Computed values

| Compound | System | Functional | Remark | Adsorption energy (negative if bound) [eV] |
|---|---|---|---|---|
| SiH3(NMe2) adsorbed on amorphous SiO2 with 4.1 F per nm² | coverage 0.69 per nm², intact | RPBE-D3//r2SCAN+rVV10 | not checked against measurements; one small patch, and a learned potential made the glass; the surface is metastable, as it has a lower form | -0.48 |